DFT results

PBE run on AlCNi3 (space group Pm-3m) (remark: doubtful) finished: elastic constant C11 = 367.3 GPa, elastic constant C12 = 110.3 GPa, Poisson's ratio (Voigt–Reuss–Hill average) = 0.327, isotropic aggregate V_P = 6.692 km s⁻¹